| Formula | Space group | System | Theory | Remark | Result |
|---|---|---|---|---|---|
| tetragonal GeTi<sub>3</sub> | I4/mmm | - | PBEsol | without LO-TO splitting | ω<sub>max</sub>(Γ) 295 1/cm |
| tetragonal Ba<sub>2</sub>CuZn | P4/mmm | - | PET-MAD-S 1.6 (machine-learned potential) | without LO-TO splitting | ω<sub>max</sub>(Γ) 104 1/cm |
| hexagonal MgOSrTe | P6<sub>3</sub>mc | - | vdW-DF2 | - | minimum optical phonon frequency ω<sub>min</sub> at the Γ point (imaginary modes negative) 48.69 1/cm |
| orthorhombic Ge<sub>2</sub>Pb<sub>2</sub>Sn | Imm2 | - | PET-MAD-S 1.6 (machine-learned potential) | - | minimum optical phonon frequency ω<sub>min</sub> at the Γ point (imaginary modes negative) 19.43 1/cm |
| orthorhombic GeNbPdSi | Pmn2<sub>1</sub> | - | PBEsol | - | volume per atom 16.1 Å^3/atom |
| NaAcSbH | P-6m2 | +2% uniaxial strain along [0001] | r2SCAN | - | E(ε) − E(0) 2.398 meV atom⁻¹; uniaxial stress (+ tensile, − compressive) 1.599 GPa |
| trigonal Cd<sub>3</sub>S<sub>4</sub>Te<sub>2</sub>Zn<sub>3</sub> | P3m1 | - | PBEsol | - | volume per atom 24.8 Å^3/atom |
| monoclinic Lu<sub>4</sub>N<sub>2</sub>O<sub>3</sub> | C2/m | - | MACE-MPA-0 (machine-learned potential) | - | E<sub>form</sub> -2.81 eV atom⁻¹ |